Simulation summary

At the DFT (r2SCAN) level, an O atom (bonded to 1 In and 3 Zn; to 2 In, 1 Ga and 1 Zn without the defect; 1.82 Å from the defect) at interstitial H (charge -1; as a hydroxyl; nearest metals Zn at 2.2 Å, Zn at 2.3 Å, Ga at 2.4 Å, In at 2.7 Å and In at 3.0 Å) in glassy InGaZnO4 (remark: such values missed their lab check; a learned potential made the glass; it may ionize in a larger cell; metals trap two of the electrons, and in HSE06 such forms are almost never as stable as charge +1; includes a lasting rearrangement of the glass) shows a C_Q(¹⁷O) of 1.61 MHz and a quadrupole asymmetry parameter η of 0.61.